Calculated properties

RbSn2AsBr2 (P-6m2) | rev-vdW-DF2 (remark: without LO-TO splitting) | highest-frequency Γ mode without LO–TO splitting: 156 1/cm